Calculations on orthorhombic Fe2Ru3CoAl6 intermetallic (Amm2, No. 38) with MS-PBEl (remark: doubtful: it includes the strain energy of another functional's geometry) yield a ΔE_mix vs. Cmmm Fe5CoAl6 and Cmmm Ru5CoAl6 of -22.92 meV atom⁻¹.

With r2SCAN+rVV10, we obtain for orthorhombic Fe4RuCoAl6 intermetallic (Cmmm, No. 65) (remark: doubtful: it includes the strain energy of another functional's geometry) a ΔE_mix vs. Cmmm Fe5CoAl6 and Cmmm Ru5CoAl6 of -8.044 meV atom⁻¹.